Simulation summary

r²SCAN predicts that monoclinic ordered GeTe0.5S0.5 (P21/m, No. 11) has a shear modulus G of 16.5 GPa, a modulus of elasticity of 39.6 GPa, a Poisson ratio of 0.20, a ρ_calc of 5.01 g/cm^3, a bulk modulus of elasticity of 17.8 GPa and a universal anisotropy index A^U of 3.9. r2SCAN+U gives ZnMnCr2F8 (C2/m) a shear modulus G of 27.5 GPa, a modulus of elasticity of 75.1 GPa, a Poisson ratio of 0.37, a ρ_calc of 4.13 g/cm^3, a bulk modulus of elasticity of 91.3 GPa and a universal anisotropy index A^U of 3.4. r²SCAN gives orthorhombic strontium selenite (SrSeO3) (Pnma, No. 62) a shear modulus G of 28.9 GPa, a modulus of elasticity of 73.9 GPa, a Poisson ratio of 0.28, a ρ_calc of 4.65 g/cm^3, a bulk modulus of elasticity of 55.1 GPa and a universal anisotropy index A^U of 0.80. r²SCAN gives hexagonal Zr2Cu3Al (P63/mmc, No. 194) a shear modulus G of 67.0 GPa, a modulus of elasticity of 171 GPa, a Poisson ratio of 0.28, a ρ_calc of 7.06 g/cm^3, a bulk modulus of elasticity of 128 GPa and a universal anisotropy index A^U of 0.04. r2SCAN+rVV10 gives hexagonal Rb3Os2Br9 (P63/mmc, No. 194) a shear modulus G of 9.3 GPa, a modulus of elasticity of 23.9 GPa, a Poisson ratio of 0.28, a ρ_calc of 5.39 g/cm^3, a bulk modulus of elasticity of 18.3 GPa and a universal anisotropy index A^U of 0.55. In experiments on Cu0.5Ni0.5 (alloy, Fm-3m), the Young's modulus is 200 GPa (film, homogeneous annealed foil, (111) texture, in-plane, microtensile test). r²SCAN predicts that monoclinic NiCu (Cm, No. 8) has a shear modulus G of 69.6 GPa, a modulus of elasticity of 186 GPa, a Poisson ratio of 0.33, a ρ_calc of 9.28 g/cm^3, a bulk modulus of elasticity of 188 GPa and a universal anisotropy index A^U of 0.39. r²SCAN predicts that rhombohedral Ba2PdAu6Si (R-3m, No. 166) has a shear modulus G of 20.4 GPa, a modulus of elasticity of 56.3 GPa, a Poisson ratio of 0.38, a ρ_calc of 11 g/cm^3, a bulk modulus of elasticity of 79.0 GPa and a universal anisotropy index A^U of 1.7. r²SCAN gives tetragonal LaCu4Au8 (I4/mmm, No. 139) a shear modulus G of 30.2 GPa, a modulus of elasticity of 84.2 GPa, a Poisson ratio of 0.39, a ρ_calc of 14.8 g/cm^3, a bulk modulus of elasticity of 132 GPa and a universal anisotropy index A^U of 0.79.